| formula | symmetry | case | method | result | expt. |
|---|---|---|---|---|---|
| TiRu intermetallic | Pm-3m | in the TiCo lattice | DFT (PBEsol) | computed band gap 0.00 eV | unstrained TiRu (B2, Pm-3m): band gap 0 eV (a metal, no gap) |
| HfC (hafnium monocarbide) | P6_3mc | - | DFT (LDA) | volume 13.7 Å³ per atom | - |